Computed values

cubic In₃AlAs₄ (P4̄3m, cubic), Cr substitutional on Al, an ordered alloy / HSE06 (remark: this method missed its lab check) / most positive thermodynamically stable charge state 1 e / q_min (lowest stable charge state) -1 e
triclinic HfZrO₄ (P1̄, triclinic), interstitial C atom, an ordered alloy / HSE06 (remark: a further charge may be stable; a lower state may be missing; this method missed its lab check) / most positive thermodynamically stable charge state 4 e / q_min (lowest stable charge state) 0.00 e
2H-MoTe₂ (P6₃/mmc, hexagonal), interstitial Cu atom / HSE06 (remark: a lower state may be missing; this method missed its lab check) / most positive thermodynamically stable charge state 1 e / q_min (lowest stable charge state) 0.00 e
tetragonal ZrO₂, B substitutional on O / DD-RSH-CAM / most positive thermodynamically stable charge state 5 e / q_min (lowest stable charge state) -3 e
zinc-blende GeSi (F-43m), Fe on Si's site / HSE06 (remark: a further charge may be stable; this method missed its lab check) / most positive thermodynamically stable charge state 0.00 e
4H-SiC, Ir substitutional on Si, on the 2b site with 4 C neighbours at a mean 1.89 Å / DD-RSH-CAM / most positive thermodynamically stable charge state 1 e / q_min (lowest stable charge state) -2 e
HfO2 (Pca21), Mo on Hf's site / HSE06 / most positive thermodynamically stable charge state 2 e / q_min (lowest stable charge state) -4 e
B-Ta₂O₅, Cu substitutional on Ta / r2SCAN with HSE06 band edges (remark: the carriers may be the host's own; a charge may not be stable; a further charge may be stable; this method missed its lab check) / most positive thermodynamically stable charge state 4 e